| formula | case | functional | remark | doping-induced valence band edge shift (aligned at the host cores) [eV] | valence-band-edge spectral weight after doping [%] | VBM weight on Zr [%] | CBM energy of the doped crystal relative to the pristine CBM, after alignment at the host cores [eV] | unfolded weight at the conduction band edge Ec [%] | Zr character of the CBM [%] |
|---|---|---|---|---|---|---|---|---|---|
| zirconium-doped α-Ga2O3 (R-3c), 3.12% Ga-site substitution, 1.3×10²¹ cm⁻³ | without spin-orbit coupling, periodic arrangement of neutral dopant atoms, undoped bulk r2SCAN cell dimensions | HSE06 on r2SCAN geometries | not checked against measurements | -0.068 | 96 | 0.1 | -0.060 | 97 | 0.4 |